Computed values

triclinic C₈H₂Ag₅N₅O₉ (P-1, no. 2) by r2SCAN+rVV10 => hole mass (at 5° from [01−1]) 5.4 m_e, hole mass (at 3° from a) 8.8 m_e, hole mass (at 17° from [1−1−1]) 19 m_e
monoclinic Bi₃Mo₂O₁₂Sc (C2/c, no. 15) by r2SCAN => hole mass (at 5° from the normal to the ab plane) 1.2 m_e, hole mass (at 5° from a) 2.6 m_e, hole mass (along b) 7.5 m_e